DFT results

Within MACE-MPA-0 (machine-learned potential), CoPtGeSi (P21) is found to have a formation energy per atom of -0.33 eV atom⁻¹.
C3 Nb1 V2 (P-3m1) was studied in RPBE, where its formation energy per atom equals -0.49 eV atom⁻¹.
Ge1 Hf2 O8 Ti1 (Pmmm) was studied in DFT-PBE, where its formation energy per atom equals -2.89 eV atom⁻¹.
Ga1 Ge1 Sb1 Te4 (R3m) was studied in optB88-vdW (remark: doubtful: it includes the strain energy of another functional's geometry), where its formation energy per atom equals -0.12 eV atom⁻¹.